crystal; space group; system; functional; result
zinc blende BN; -; Ni replacing B (NiB); HSE06 hybrid DFT; "distance from the Ni atom to its nearest neighbour, N (charge +1) 1.76 Å; displacement of the Ni atom from the lattice site (charge +1) 0.01 Å; distance from the Ni atom to its nearest neighbour, N (charge 0) 1.78 Å; displacement of the Ni atom from the lattice site (charge 0) 0.00 Å; distance from the Ni atom to its nearest neighbour, N (charge -1) 1.80 Å; displacement of the Ni atom from the lattice site (charge -1) 0.08 Å"
ordered In0.125Al0.875N; Cm; Ni interstitial (Ni_i), alloy with an ordered atomic arrangement; r2SCAN meta-GGA; "distance from the Ni atom to its nearest neighbour, N (charge +2) 2.01 Å; distance from the Ni atom to its nearest neighbour, N (charge +1) 1.84 Å; distance from the Ni atom to its nearest neighbour, N (charge 0) 1.95 Å"